Formula & System & Method & Remark & log10(k/s⁻¹) from the adsorbed state at 300 °C & log10(k/s⁻¹) from the adsorbed state at 400 °C \\
\hline
α-cristobalite SiO2(101) with 4.9 single silanols per nm² & reaction O-AlH2(NEtMe2)* + NH3 → O-AlH(NH2)(NEtMe2)* + H2 (co-reactant's ligand exchange; following O-H* + AlH3(NEtMe2) → O-AlH2(NEtMe2)* + H2; the grafted Al is bonded to one O of the surface), 1.63 nm² cell & transition-state theory on HSE06-D3(BJ)//r2SCAN+rVV10 & r2SCAN+rVV10 missed its lab check on barriers; a lower path may exist & 6.4 & 7.2 \\